Calculated properties

According to r2SCAN, Mg2ZnO3 in No. 187 has a lattice constant a of 3.476 Å and a lattice constant c of 12.71 Å.
According to PBEsol, a neutral Ni-on-Si antisite (10-fold site) in PdNiSi4 in R-3m (24-atom cell) has a density of states within about 0.4 eV of the Fermi level of 0.303 states/eV per atom.